First-principles data

Q: What does r2SCAN give for an O atom (bonded to 1 Ga and 3 Zn; 3.46 Å from the defect) at an O vacancy (charge 0; the missing O was bonded to 1 In, 2 Ga and 1 Zn; nearest metals In at 1.4 Å, Ga at 1.8 Å, Zn at 2.5 Å, Ga at 2.5 Å and Ga at 3.5 Å) in amorphous indium gallium zinc oxide with an atomic ratio of In:Ga:Zn = 1:2:1 (remark: not checked against measurements; a learned potential made the glass; with the core hole its sign may differ)?
A: The initial-state O 1s core-level binding energy shift relative to the O average in the defect-free film is 0.07 eV and the initial-state O 1s core-level shift (CLS) from the same atom's binding energy in the pristine structure is 0.34 eV.